DFT results

formula; case; method; remark; result
reaction W(CH3NCH2)(N(CH3)2)* → W(N(CH3)2)* + CH3NCH2* on W(110); -; RPBE//rev-vdW-DF2; -; activation barrier from the adsorbed reactant 1.14 eV
one S dopant at a first-layer Nb lattice site of the Nb(110) slab; optimized geometry has S off its nominal site; r2SCAN+rVV10 on rescaled rev-vdW-DF2 geometries; the same calculation in rev-vdW-DF2 missed its lab check on pure metals; "substitution energy (S taken from gaseous H2S minus H2, Nb returned to solid Nb) -2.13 eV; segregation energy (from the like site 4.6 Å deep, negative if this site is favored) -1.50 eV"